Calculated properties

transition-state theory on optB88-vdW//r2SCAN+rVV10 predicts that (1-ethyl-1,4-cyclohexadiene)(ethylbenzene)ruthenium adsorbed on a full inhibitor layer of bis(dimethylamino)dimethylsilane (bound by SiMe2(NMe2)2 + H* → SiC4H12N* + C2H7N; 2.1 per nm²), less one molecule per cell, on a-SiO2 (4.1 OH/nm²) (simulation cell cross-section 1.45 nm²) (remark: not checked against measurements; one patch of a glass that a learned potential made; the reference layer relaxed to a lower form; the slab has a lower form; with estimated vibrations) has a kB T² d ln k_des/dT for molecular desorption at 250 °C of 1.31 eV, a log10[k_des,mol (s⁻¹)] at 150 °C of 3.5, a log10[k_des,mol (s⁻¹)] at 250 °C of 6.5 and a log10[k_des,mol (s⁻¹)] at 350 °C of 8.5.
transition-state theory on ωB97M-V//r2SCAN+rVV10 gives diethyl disulfide adsorbed on amorphous Si3N4 with 4.3×10¹⁴ cm⁻² NH2 and 4.3×10¹⁴ cm⁻² NH (simulation cell cross-section 1.16 nm²) (remark: not checked against measurements; one patch of a glass that a learned potential made; the slab has a lower form) a kB T² d ln k_des/dT for molecular desorption at 250 °C of 0.68 eV, a log10[k_des,mol (s⁻¹)] at 150 °C of 8.8, a log10[k_des,mol (s⁻¹)] at 250 °C of 10.4, a log10[k_des,mol (s⁻¹)] at 350 °C of 11.5 and a log10[k_des,mol (s⁻¹)] at 450 °C of 12.2.
transition-state theory on ωB97M-V//r2SCAN+rVV10 gives bis(tert-butylimido)bis(dimethylamido)molybdenum adsorbed on a full inhibitor layer of acetylacetone (enol) (bound by Hacac + OH* → C5H7O2* + H2O; 3.6 per nm²), less one molecule per cell, on a-Al2O3 (7.2 OH/nm²) (simulation cell cross-section 1.11 nm²) (remark: not checked against measurements; crowded by its periodic images; one patch of a glass that a learned potential made; the slab has a lower form; with estimated vibrations) a kB T² d ln k_des/dT for molecular desorption at 250 °C of 1.13 eV, a log10[k_des,mol (s⁻¹)] at 150 °C of 6.2, a log10[k_des,mol (s⁻¹)] at 250 °C of 8.8 and a log10[k_des,mol (s⁻¹)] at 350 °C of 10.5.
transition-state theory on optB88-vdW//r2SCAN+rVV10 predicts that (cyclopentadienyl)tris(dimethylamido)hafnium adsorbed on a full inhibitor layer of butylamine (bound by BuNH2 + OH* → C4H10N* + H2O; 4.2 per nm²) on a-HfO2 (6.7 OH/nm²) (simulation cell cross-section 1.19 nm²) (remark: not checked against measurements; one patch of a glass that a learned potential made; with estimated vibrations) has a kB T² d ln k_des/dT for molecular desorption at 250 °C of 1.01 eV, a log10[k_des,mol (s⁻¹)] at 150 °C of 7.1, a log10[k_des,mol (s⁻¹)] at 250 °C of 9.4 and a log10[k_des,mol (s⁻¹)] at 350 °C of 10.9.
transition-state theory on optB88-vdW//r2SCAN+rVV10 gives butylphosphonic acid adsorbed on bare TiN(100) (1.16 nm² cell) (remark: not checked against measurements; the adsorbed molecule has all but reacted) a kB T² d ln k_des/dT for molecular desorption at 250 °C of 1.47 eV, a log10[k_des,mol (s⁻¹)] at 150 °C of 3.4, a log10[k_des,mol (s⁻¹)] at 250 °C of 6.7, a log10[k_des,mol (s⁻¹)] at 350 °C of 9.0 and a log10[k_des,mol (s⁻¹)] at 450 °C of 10.6.
transition-state theory on r2SCAN+rVV10 gives RuO4 adsorbed on a full inhibitor layer of 1,3-dimethylimidazol-2-ylidene (bound by IMe → C5H7N2* + ½ H2; 3.8 per nm²), less one molecule per cell, on pristine Ru(0001) (simulation cell cross-section 1.57 nm²) (remark: not checked against measurements; with estimated vibrations) a kB T² d ln k_des/dT for molecular desorption at 250 °C of 4.91 eV, a log₁₀ of the Arrhenius prefactor for desorption of the intact molecule, in s⁻¹, at 250 °C of 17.7, a log10[k_des,mol (s⁻¹)] at 150 °C of -40.8, a log10[k_des,mol (s⁻¹)] at 250 °C of -29.6 and a log10[k_des,mol (s⁻¹)] at 350 °C of -22.0.
transition-state theory on rev-vdW-DF2//r2SCAN+rVV10 gives tetrakis(ethylmethylamido)hafnium adsorbed on 0.50 ML O/W(110) in the (2×1) phase (3-fold hollow sites) (simulation cell cross-section 1.13 nm²) (remark: not checked against measurements; crowded by its periodic images) a kB T² d ln k_des/dT for molecular desorption at 250 °C of 2.02 eV, a log10[k_des,mol (s⁻¹)] at 150 °C of 0.0, a log10[k_des,mol (s⁻¹)] at 250 °C of 4.6, a log10[k_des,mol (s⁻¹)] at 350 °C of 7.8 and a log10[k_des,mol (s⁻¹)] at 450 °C of 10.0.
transition-state theory on r2SCAN+rVV10 predicts that MoCl5 adsorbed on a full inhibitor layer of 1-octanethiol (bound by OctSH → C8H17S* + ½ H2; 5.9 per nm²) on bare Mo(110) (1.54 nm² cell) (remark: not checked against measurements; the adsorbed precursor is ionized, so this holds only at about one per cell; with estimated vibrations) has a kB T² d ln k_des/dT for molecular desorption at 400 °C of 1.13 eV, a log₁₀ of the Arrhenius prefactor for desorption of the intact molecule, in s⁻¹, at 400 °C of 16.8, a log10[k_des,mol (s⁻¹)] at 250 °C of 5.9, a log10[k_des,mol (s⁻¹)] at 400 °C of 8.4 and a log10[k_des,mol (s⁻¹)] at 550 °C of 9.9.